DFT results

Within r2SCAN+SOC, hexagonal intermetallic LiIr (P-6m2, #187) (remark: not checked against measurements) is found to have a spin-summed Fermi surface area of 30.4 Å⁻², an average Fermi velocity of 6.46 ×10⁵ m/s and a DOS at EF of 0.675 states/(eV atom). Within LAK, V2GaC (P63/mmc) (remark: not checked against measurements) is found to have a spin-summed Fermi surface area of 25.7 Å⁻², an average Fermi velocity of 3.96 ×10⁵ m/s and a DOS at EF of 0.580 states/(eV atom). D019 MoRh3 was studied in HSE06 (remark: not checked against measurements; this method has a lower state, which isn't used), where its spin-summed Fermi surface area equals 32.3 Å⁻², its average Fermi velocity equals 5.09 ×10⁵ m/s and its DOS at EF equals 0.676 states/(eV atom). tetragonal intermetallic Sc3MgRu2 (P4/mmm, #123) was studied in TASK (remark: not checked against measurements), where its spin-summed Fermi surface area equals 24.3 Å⁻², its average Fermi velocity equals 6.21 ×10⁵ m/s and its DOS at EF equals 0.494 states/(eV atom). Within LAK, cubic intermetallic LuRu (Pm-3m, #221) (remark: not checked against measurements) is found to have a spin-summed Fermi surface area of 41.8 Å⁻², an average Fermi velocity of 8.02 ×10⁵ m/s and a DOS at EF of 0.662 states/(eV atom). γ-TiCu was studied in LAK (remark: not checked against measurements), where its spin-summed Fermi surface area equals 25.4 Å⁻², its average Fermi velocity equals 4.37 ×10⁵ m/s and its DOS at EF equals 0.552 states/(eV atom). YRh5 (P6/mmm) was studied in RPBE (remark: not checked against measurements; the lattice has imaginary phonons at 295 K in one or more functionals), where its spin-summed Fermi surface area equals 41.2 Å⁻², its average Fermi velocity equals 3.94 ×10⁵ m/s and its DOS at EF equals 1.33 states/(eV atom). beta1-NiZn (P4/mmm) was studied in HSE06 (remark: not checked against measurements), where its spin-summed Fermi surface area equals 30.9 Å⁻², its average Fermi velocity equals 11.3 ×10⁵ m/s and its DOS at EF equals 0.200 states/(eV atom). CoSn-type RhPb was studied in TASK (remark: not checked against measurements; the lattice has imaginary phonons at 295 K in one or more functionals), where its spin-summed Fermi surface area equals 19.2 Å⁻², its average Fermi velocity equals 8.87 ×10⁵ m/s and its DOS at EF equals 0.301 states/(eV atom). Within HSE06, hexagonal zirconium cobalt boride ZrCo3B2 (P6/mmm, #191) (remark: not checked against measurements; the lattice has imaginary phonons at 295 K in one or more functionals; this method has a lower state, which isn't used) is found to have a spin-summed Fermi surface area of 23.7 Å⁻², an average Fermi velocity of 6.74 ×10⁵ m/s and a DOS at EF of 0.240 states/(eV atom). Within TASK, δ-Pd2Al3 (P-3m1, #164) (remark: not checked against measurements) is found to have a spin-summed Fermi surface area of 20.4 Å⁻², an average Fermi velocity of 11.1 ×10⁵ m/s and a DOS at EF of 0.198 states/(eV atom). ScNi2Si2 (I4/mmm) was studied in r2SCAN+SOC (remark: not checked against measurements), where its spin-summed Fermi surface area equals 33.4 Å⁻², its average Fermi velocity equals 4.84 ×10⁵ m/s and its DOS at EF equals 0.680 states/(eV atom). cubic intermetallic LiPdIn2 (Fm-3m, #225) was studied in PBEsol (remark: not checked against measurements), where its spin-summed Fermi surface area equals 25.3 Å⁻², its average Fermi velocity equals 11.6 ×10⁵ m/s and its DOS at EF equals 0.282 states/(eV atom). Within HSE06, B2 RhAl (Pm-3m) (remark: not checked against measurements) is found to have a spin-summed Fermi surface area of 16.5 Å⁻², an average Fermi velocity of 9.99 ×10⁵ m/s and a DOS at EF of 0.167 states/(eV atom). Within LAK, hexagonal Pd2Si (remark: not checked against measurements) is found to have a spin-summed Fermi surface area of 16.7 Å⁻², an average Fermi velocity of 7.89 ×10⁵ m/s and a DOS at EF of 0.192 states/(eV atom). Within r²SCAN, cubic W (Im-3m, #229) (remark: not checked against measurements) is found to have a spin-summed Fermi surface area of 34.4 Å⁻², an average Fermi velocity of 10.2 ×10⁵ m/s and a DOS at EF of 0.371 states/(eV atom). Within r2SCAN+SOC, D022 NbPd3 (I4/mmm, #139) (remark: not checked against measurements) is found to have a spin-summed Fermi surface area of 22.6 Å⁻², an average Fermi velocity of 5.58 ×10⁵ m/s and a DOS at EF of 0.452 states/(eV atom). Within TASK, hexagonal lithium carbide LiC6 (P6/mmm, #191) (remark: not checked against measurements) is found to have a spin-summed Fermi surface area of 24.5 Å⁻², an average Fermi velocity of 9.40 ×10⁵ m/s and a DOS at EF of 0.150 states/(eV atom). Mg2Rh (I4/mmm) was studied in PBEsol (remark: not checked against measurements), where its spin-summed Fermi surface area equals 23.5 Å⁻², its average Fermi velocity equals 7.84 ×10⁵ m/s and its DOS at EF equals 0.321 states/(eV atom). cubic Mo (Im-3m, #229) was studied in r²SCAN (remark: not checked against measurements), where its spin-summed Fermi surface area equals 49.1 Å⁻², its average Fermi velocity equals 9.56 ×10⁵ m/s and its DOS at EF equals 0.543 states/(eV atom). cubic intermetallic Li2PtIn (F-43m, #216) was studied in HSE06 (remark: not checked against measurements), where its spin-summed Fermi surface area equals 32.8 Å⁻², its average Fermi velocity equals 11.2 ×10⁵ m/s and its DOS at EF equals 0.305 states/(eV atom). tetragonal intermetallic Ru2Al3 (I4/mmm, #139) was studied in HSE06 (remark: not checked against measurements), where its spin-summed Fermi surface area equals 17.8 Å⁻², its average Fermi velocity equals 7.85 ×10⁵ m/s and its DOS at EF equals 0.194 states/(eV atom). Within r2SCAN+SOC, In (I4/mmm) (remark: not checked against measurements) is found to have a spin-summed Fermi surface area of 40.7 Å⁻², an average Fermi velocity of 17.0 ×10⁵ m/s and a DOS at EF of 0.399 states/(eV atom). Within r²SCAN, TiSi2-type TiGe2 (with a the shortest axis and c the longest) (remark: not checked against measurements) is found to have a spin-summed Fermi surface area of 21.5 Å⁻², an average Fermi velocity of 7.33 ×10⁵ m/s and a DOS at EF of 0.325 states/(eV atom). Within TASK, L21 Cu2HfAl (remark: not checked against measurements) is found to have a spin-summed Fermi surface area of 25.7 Å⁻², an average Fermi velocity of 8.81 ×10⁵ m/s and a DOS at EF of 0.265 states/(eV atom). orthorhombic nickel silicide NiSi (Pmmn, #59) (with the a axis shorter than b) was studied in PBEsol (remark: not checked against measurements), where its spin-summed Fermi surface area equals 23.5 Å⁻², its average Fermi velocity equals 6.89 ×10⁵ m/s and its DOS at EF equals 0.270 states/(eV atom). Within TASK, LuNi2Si2 (I4/mmm) (remark: not checked against measurements) is found to have a spin-summed Fermi surface area of 31.4 Å⁻², an average Fermi velocity of 5.75 ×10⁵ m/s and a DOS at EF of 0.594 states/(eV atom). hexagonal intermetallic LuPdIn (P-62m, #189) was studied in PBEsol (remark: not checked against measurements), where its spin-summed Fermi surface area equals 20.5 Å⁻², its average Fermi velocity equals 4.89 ×10⁵ m/s and its DOS at EF equals 0.708 states/(eV atom). CsCl-type RuAl was studied in r2SCAN+SOC (remark: not checked against measurements), where its spin-summed Fermi surface area equals 53.5 Å⁻², its average Fermi velocity equals 7.22 ×10⁵ m/s and its DOS at EF equals 0.765 states/(eV atom). Within PBEsol, alpha-ThSi2-type LaSi2 (I41/amd) (remark: not checked against measurements) is found to have a spin-summed Fermi surface area of 25.6 Å⁻², an average Fermi velocity of 6.93 ×10⁵ m/s and a DOS at EF of 0.541 states/(eV atom). B2 PdAl (Pm-3m) was studied in LAK (remark: not checked against measurements), where its spin-summed Fermi surface area equals 37.7 Å⁻², its average Fermi velocity equals 11.4 ×10⁵ m/s and its DOS at EF equals 0.295 states/(eV atom). cubic scandium ruthenium carbide ScRu3C (Pm-3m, #221) was studied in PBEsol (remark: not checked against measurements), where its spin-summed Fermi surface area equals 25.1 Å⁻², its average Fermi velocity equals 4.49 ×10⁵ m/s and its DOS at EF equals 0.607 states/(eV atom).